First-principles data

Crystal & Symmetry & Case & Theory & Remark & Result & measured \\
\hline
S (sulfur) & P3$_{2}$21, #154 & - & rev-vdW-DF2 & - & electron effective mass 0.58 m_e & - \\
beta-tin monosulfide & - & -1% biaxial strain in the (100) plane & GGA-PBEsol & - & longest distance from Sn to its first shell of neighbours 2.861 Å & - \\
Mo1 O8 Ta2 V1 & Cm, #8 & -1% biaxial strain in the (001) plane & HSEsol & - & magnetic moment 0.2 μB/atom & - \\
Ta$_{2}$O$_{5}$ (tantalum pentoxide) & Cmmm, #65 & -1.5% uniaxial strain along [010] & GGA-PBEsol & - & longest distance from Ta to its first shell of neighbours 2.167 Å; mean transverse strain 0.425 % & - \\
hexagonal Gd2O3 & P-3m1 & - & r2SCAN meta-GGA & doubtful: it includes the strain energy of another functional's geometry & formation energy -3.7 eV/atom & Gd2O3 (Ia-3): formation enthalpy = -1819.6 kJ/mol (298.15 K) \\
Hf2Zr3MoN6 & Cm & -1.5% biaxial strain in the (100) plane & GGA-PBE & - & density of states within about 0.4 eV of the Fermi level 0.359 states/eV per atom; energy relative to the unstrained cell 8.154 meV/atom; mean in-plane stress, positive in tension -7.486 GPa & - \\
Hg2 Se1 Te1 & P3m1, #156 & - & GGA-PBEsol & - & bulk modulus 45 GPa & - \\
F6 Sr1 Tl1 V1 & P$\bar{3}$1c, #163 & - & PBE+U & - & volume 18 Å³/atom & - \\